| compound | system | theory | remark | result |
|---|---|---|---|---|
| H-covered GaN(0001) | neutral Y atom on Ga's site, H on three top atoms in four, 1.05 nm² cell | RPBE//r2SCAN+rVV10 | r2SCAN+rVV10 missed its lab check; includes a rearrangement of the surface | segregation energy from the fifth atomic layer to the top atomic layer (a covered site) (negative if favourable) 0.24 eV; segregation energy from the fifth atomic layer to the top atomic layer (a threefold site) (negative if favourable) -1.29 eV; segregation energy from the fifth atomic layer to the third atomic layer (negative if favourable) -0.05 eV |
| H-terminated GaN(000-1) | neutral S atom on N's site, H on 3 of every 4 surface atoms, 1.05 nm² slab cell | RPBE//r2SCAN+rVV10 | r2SCAN+rVV10 missed its lab check; includes a rearrangement of the surface; its electronic state is in doubt; other bonds change too; the polar slab has an unscreened field | segregation energy from the fifth atomic layer to the top atomic layer (a covered site) (negative if favourable) -1.64 eV |